The reaction BuSH → SBu* + H* (by S-H scission, opening one of the surface's Si-O bonds; BuSH = butanethiol) on methylated a-SiO2 (SiOCH model) with 2.8 Si-CH3 and 1.4 OH per nm² (cell footprint 1.45 nm²) was studied in rev-vdW-DF2//r²SCAN+rVV10 (remark: r2SCAN+rVV10 missed its lab check on barriers; one patch of a glass that a learned potential made; the slab may have a lower form), where its activation barrier (from the adsorbed state) equals 1.45 eV and its transition-state energy (relative to the separated reactants) equals 0.70 eV.
The etch step (*Si)Si(OH)3 + H2O(g) + H2O(g) → *SiH + H2O(g) + Si(OH)4(g) (H2O breaking the last Si-Si back bond, with a second H2O as the proton's relay; once the site has reacted with 2 H2O) on H-terminated Si(111) (one H per surface Si atom) (computational cell spanning 1.15 nm² in the surface plane) was studied in HSE06-D3(BJ)//r²SCAN+rVV10 with a ωB97M-V cluster correction (remark: r2SCAN+rVV10 missed its lab check on barriers), where its activation barrier (from an intermediate) equals 1.41 eV and its transition-state energy (relative to the separated reactants) equals 0.29 eV.